DFT results

Q: What does transition-state theory on rev-vdW-DF2//r2SCAN+rVV10 give for the reaction [C4H9S]* + AlCl3 → Cl* + [C4H9S]AlCl2* at a full inhibitor layer of butanethiol (bound by BuSH → C4H9S* + ½ H2; 5.7 per nm²), less one molecule per cell, on clean Ru(0001) surface (A = 1.57 nm², P = 10 Pa) (remark: not checked against measurements; a higher saddle may lie on the way; an unconfirmed saddle; with estimated vibrations)?
A: The Arrhenius activation energy of the reaction from the adsorbed state (250 °C) is 0.72 eV, the log10 of the rate constant of the reaction from the adsorbed state in s⁻¹ (250 °C) is 6.2, the log10 of the reverse rate constant in s⁻¹ (250 °C) is 12.6 and the log10 of the forward rate per site in s⁻¹, ignoring the reverse reaction (250 °C) is 4.3.

Task: estimate the transition-state theory on optB88-vdW//r2SCAN+rVV10 result for the reaction Mo(MeCp)(CO)2(NO) → O* + C8H7MoNO2* (Mo(MeCp)(CO)2(NO) = dicarbonyl(methylcyclopentadienyl)(nitrosyl)molybdenum) at a full inhibitor layer of butanethiol (bound by BuSH → C4H9* + S* + ½ H2; 2.7 per nm²) on clean W(110) surface (A = 1.48 nm², P = 10 Pa) (remark: not checked against measurements; from a constrained structure, not a true saddle; its electronic state is in doubt; the inhibitors move aside, over an unknown barrier; the top may be a constrained point on the way into the layer; with estimated vibrations).
Answer: Arrhenius activation energy of the reaction from the adsorbed state (250 °C) 0.83 eV, log10 of the rate constant of the reaction from the adsorbed state in s⁻¹ (250 °C) 4.1, log10 of the reverse rate constant in s⁻¹ (250 °C) -28.9 and log10 of the reaction probability per collision (250 °C) -5.8